- tetragonal Mn4Cr3 in No. 139, (1 0 1) slab, 8.2 Å film: r2SCAN+rVV10 density of electronic states g(E) within roughly 0.2 eV on either side of the Fermi level 1.180 states/eV per atom